Calculated properties

[r²SCAN] amorphous InGaZnO4 (cooled at 3 K/ps), O atom (bonded to 1 In, 1 Ga and 2 Zn at 1.88 to 2.29 Å), defect-free, quenched sample 3 (remark: such values missed their lab check; a learned potential made the glass): quadrupole coupling C_Q of ¹⁷O = 3.70 MHz, field-gradient asymmetry η = 0.49